Calculated properties

r2SCAN meta-GGA predicts that rhombohedral InGaZnO4 (R3m) with Sc substituting for 11.1% of the Zn (1.4×10²¹ dopants per cm³) (crystal with Ga and Zn in separate layers, periodic array of neutral dopants, at the undoped r2SCAN lattice, no spin-orbit coupling) (remark: not checked against measurements) has a band velocity at the Fermi surface normalized to the undoped band's (corrected for the dopant array's band folding) of 0.99, an unfolded spectral weight at the Fermi level of 99 %, a projection of the band onto Sc atoms at the Fermi surface of 0.7 % and a fraction of the band on the replaced host atom prior to doping, at the Fermi surface of 0.8 %.